{"compound": "SrCaZnSbAs", "space_group": "Cmc21", "system": "(010) surface, ending in Sr over As", "method": "r²SCAN+rVV10", "onset of empty surface states below the bulk CB edge [eV]": 0.20, "mean tensile surface stress (τ11 + τ22)/2 [N/m]": -0.1}
{"compound": "Ag2ZnZr2F14(100)", "space_group": "C2/m", "system": "outermost layer F (out of AgF3), subsurface AgF2 (out of AgF3) and Zr", "method": "DFT-r2SCAN", "onset of empty surface states below the bulk CB edge [eV]": 0.34, "mean tensile surface stress (τ11 + τ22)/2 [N/m]": 0.0}
{"compound": "NiSb2F8(001)", "space_group": "C2/c", "system": "outermost layer F, subsurface F", "method": "r²SCAN+U", "onset of empty surface states below the bulk CB edge [eV]": 0.76, "mean tensile surface stress (τ11 + τ22)/2 [N/m]": 0.0}
{"compound": "LiPrO2(001)", "space_group": "P21/c", "system": "outermost layer O, subsurface LiPrO", "method": "DFT-r2SCAN", "remark": "4f levels left out", "onset of empty surface states below the bulk CB edge [eV]": 0.31, "mean tensile surface stress (τ11 + τ22)/2 [N/m]": 0.3}
{"compound": "Sr3MgGe2", "space_group": "Ibam", "system": "(121) surface, ending in Sr over Sr and SrMg", "method": "DFT-r2SCAN", "onset of empty surface states below the bulk CB edge [eV]": 0.22, "mean tensile surface stress (τ11 + τ22)/2 [N/m]": 0.9}
{"compound": "BaIr2Si9(001)", "space_group": "C2/c", "system": "outermost layer Si, subsurface 2 Si", "method": "DFT-r2SCAN", "onset of empty surface states below the bulk CB edge [eV]": 0.20, "mean tensile surface stress (τ11 + τ22)/2 [N/m]": 0.3}
{"compound": "ordered Ga0.5Al0.5N(11-20)", "space_group": "P3m1", "system": "outermost layer GaAlN2, subsurface GaAlN2", "method": "DFT-r2SCAN", "onset of empty surface states below the bulk CB edge [eV]": 0.39, "mean tensile surface stress (τ11 + τ22)/2 [N/m]": -0.8}
{"compound": "wurtzite BAs", "space_group": "P63mc", "system": "(10-10) surface, ending in BAs over BAs", "method": "DFT-r2SCAN", "onset of empty surface states below the bulk CB edge [eV]": 0.95, "mean tensile surface stress (τ11 + τ22)/2 [N/m]": -0.3}
{"compound": "chromium antimony triselenide (CrSbSe3)", "space_group": "Pnma", "system": "(100) face, outermost layer Sb, subsurface Se, Se, Cr and 2 Se", "method": "r²SCAN+rVV10", "onset of empty surface states below the bulk CB edge [eV]": 0.48, "mean tensile surface stress (τ11 + τ22)/2 [N/m]": 0.5}
{"compound": "C2H4O6P2Sn2", "space_group": "P21/c", "system": "(010) surface, ending in O over O and Sn", "method": "r²SCAN+rVV10", "onset of empty surface states below the bulk CB edge [eV]": 0.24, "mean tensile surface stress (τ11 + τ22)/2 [N/m]": -0.3}
{"compound": "Fe2O2(TeO3)", "space_group": "P21/c", "system": "(100) face, outermost layer O, subsurface Te", "method": "r²SCAN+U", "onset of empty surface states below the bulk CB edge [eV]": 0.15, "mean tensile surface stress (τ11 + τ22)/2 [N/m]": -0.3}
{"compound": "β-tricalcium dinitride(01-12)", "system": "outermost layer Ca, subsurface N", "method": "DFT-r2SCAN", "onset of empty surface states below the bulk CB edge [eV]": 0.14, "mean tensile surface stress (τ11 + τ22)/2 [N/m]": 0.6}
{"compound": "SrCo4O8(001)", "space_group": "C2/m", "system": "outermost layer half a plane of Sr, subsurface 4 O", "method": "r²SCAN+U", "onset of empty surface states below the bulk CB edge [eV]": 0.18, "mean tensile surface stress (τ11 + τ22)/2 [N/m]": -0.4}
{"compound": "Cu3NbSeS3", "space_group": "R3m", "system": "(11-20) surface, ending in half a plane of Cu2S2 over CuNbSeS", "method": "DFT-r2SCAN", "onset of empty surface states below the bulk CB edge [eV]": 0.21, "mean tensile surface stress (τ11 + τ22)/2 [N/m]": 0.1}
{"compound": "Ca2NBr", "space_group": "R-3m", "system": "(0001) surface, ending in half a plane of Br over Ca", "method": "DFT-r2SCAN", "onset of empty surface states below the bulk CB edge [eV]": 0.36, "mean tensile surface stress (τ11 + τ22)/2 [N/m]": 0.3}
{"compound": "SbAsTe3", "space_group": "C2/m", "system": "(001) surface, ending in As over Te", "method": "r²SCAN+rVV10", "onset of empty surface states below the bulk CB edge [eV]": 0.14, "mean tensile surface stress (τ11 + τ22)/2 [N/m]": -0.1}